Calculated properties

r2SCAN meta-GGA predicts that WPt3 (I4/mmm) has a permittivity at 633 nm (ε1) of 14 and a permittivity at 633 nm (ε2) of 28.
r2SCAN meta-GGA gives PtRh2V3 (#74) a states at the Fermi level of 0.79 per eV per atom.